Simulation summary

formula & system & theory & remark & result \\
\hline
elementary step MoCl4* → MoCl3* + Cl* on Al-covered Mo(110) with 14.3 preadsorbed Al atoms per nm² & supercell area of 1.12 nm² & optB88-vdW//rev-vdW-DF2 & the same calculation in rev-vdW-DF2 missed its lab check on clean surfaces' barriers; further bonds break past the saddle & E_TS − E(gas-phase reactant) -3.14 eV; E_TS(covered) − E_TS(clean), both relative to the gas phase 2.34 eV \\
the reaction Ir(cod)(Cp)* → Ir(cod)* + (Cp)* on Ir(211) & cod: 1,5-cyclooctadiene & rev-vdW-DF2 & this method missed its lab check; the path may rise further; only an estimate, as no saddle converged & E_TS − E(gas-phase reactant) -2.64 eV \\